Simulation summary

Compound, Case, Theory, Remark, "Expansion (+) or contraction (−) of the 1–2 cation layer spacing relative to bulk (numbering starts at the outermost layer, both faces averaged) [%]", "Expansion (+) or contraction (−) of the 2–3 cation layer spacing relative to bulk (numbering starts at the outermost layer, both faces averaged) [%]", "Expansion (+) or contraction (−) of the 3–4 cation layer spacing relative to bulk (numbering starts at the outermost layer, both faces averaged) [%]"
a free-standing (010) film of 6 cation layers cut from polar orthorhombic (Pca21) ZrO2, "polar axis c, with 1 × (3 O replaced by 2 N) on each face per 27 Å² cell", r2SCAN+rVV10, not checked against measurements, -10.0, -0.1, -1.0